RPBE at r²SCAN's lattice gives the complex formed by nitrogen on the oxygen site and nitrogen on the oxygen site in cuprite (Cu2O) (charge -1, D2d symmetry, local vibrational mode: the 2nd highest of 3, 2-fold degenerate) (remark: its lab check passed, but had no case like this) a mode frequency (harmonic) of 702 cm^-1.
r²SCAN+rVV10 gives a gain peak (mostly the symmetric Si-H stretch of SiH2 bonded to Si) in the infrared difference spectrum (after less before, reacting groups only, field normal to the surface, 20 cm-1 line width) of the step Si2H6(g) → Si2H5* + H* (at the two atoms of one dimer (bare Si and bare Ge)) on clean 2×1-reconstructed Si(001) surface (computational cell 2.4 nm² in area) (remark: the product may have lower forms) a harmonic normal-mode frequency of 2185 cm^-1.